gas-phase reaction TiCl2(NH2)2 → TiCl(NH2)2 + Cl | PBE0-D3(BJ) | Ti-Cl distance to the leaving ligand in the reactant 2.210 Å | total Wiberg-Mayer bond order to the leaving ligand 0.93 | relaxed force constant of the bond that breaks 228 N/m | Bader charge on the leaving ligand in the reactant -0.61 e | electronic dissociation energy to unrelaxed fragments 454 kJ/mol
gas-phase reaction TiCl3(OtBu) → TiCl2(OtBu) + Cl | PBE0-D3(BJ) | Ti-Cl distance to the leaving ligand in the reactant 2.193 Å | total Wiberg-Mayer bond order to the leaving ligand 0.98 | relaxed force constant of the bond that breaks 244 N/m | Bader charge on the leaving ligand in the reactant -0.58 e | electronic dissociation energy to unrelaxed fragments 429 kJ/mol